Computed values

Formula  Symmetry  System  Method  Remark  Result
MgCd2Se3  #156  P3m1 atomic arrangement with 33% mixed pairs  rSCAN  doubtful: it includes the strain energy of another functional's geometry  formation energy -0.98 eV/atom
Ca2FeH6  #225  -  DFT (r2SCAN)  -  lowest optical phonon at the zone centre (negative if imaginary) 217.1 cm⁻¹
AuAgGa4  #31  (010) biaxial strain, ε = +0.8%  DFT (PBEsol)  -  volume 17.7 Å³/atom
LaYPt4Si4  #65  +1% uniaxial deformation along [100]  DFT (r2SCAN)  -  longest distance from Pt to its first shell of neighbours 2.736 Å; mean transverse strain -0.421 %
HfWTi2Si4  Pm  +2% biaxial strain in the (010) plane  DFT (r2SCAN)  -  density of states within about 0.2 eV of the Fermi level 0.475 states/eV per atom; energy relative to the unstrained cell 9.589 meV/atom; mean in-plane stress, positive in tension 5.086 GPa
AlBP2  Pmn21  -  PBE+D3  -  volume 15.6 Å³/atom
HfZrSe3Te  #156  (0001) biaxial strain, ε = +0.5%  r2SCAN+D3(BJ)  -  volume 26.8 Å³/atom
SnSO4  Pnma  -  HSE06@PBE  -  calculated smallest direct gap 5.364 eV
MgZnSn2O6  R3  -  DFT (PBE)  -  hole mass (harmonic mean over directions) 2.049 m_e
B2 IrAl  -  -  DFT (PBE)  -  mean Fermi velocity 4.363 10⁵ m/s; Drude plasma energy (mean over directions) 4.363 eV; resistivity times mean free path, ρλ (mean over directions) 23.00 10⁻¹⁶ Ω m²
Nb4CN3  #31  -  DFT (PBE)  -  volume 10.8 Å³/atom
2H-SiC  P63mc  started as wurtzite  DFT (PBE)  -  energy relative to the R3m structure 4.38 meV/atom